First-principles data

Q: What does DFT-PBEsol give for a two-dimensional structure of WMoS4 (tungsten molybdenum sulfide) (both in-plane lattice constants changed by +1%)?
A: The VBM depth below vacuum is 5.78 eV.

Task: estimate the HSE06@PBE result for a two-dimensional structure of Pt4Tl2Bi3I3 (platinum thallium bismuth iodide) (remark: doubtful).
Answer: VBM depth below vacuum 5.36 eV

Task: estimate the DFT (LDA) result for a sheet of SnSe.
Answer: VBM depth below vacuum 4.41 eV

Task: estimate the WC result for a two-dimensional structure of Hf4ZrS10 (hafnium zirconium sulfide) (+3% in-plane uniaxial strain perpendicular to the shortest lattice vector).
Answer: VBM depth below vacuum 6.27 eV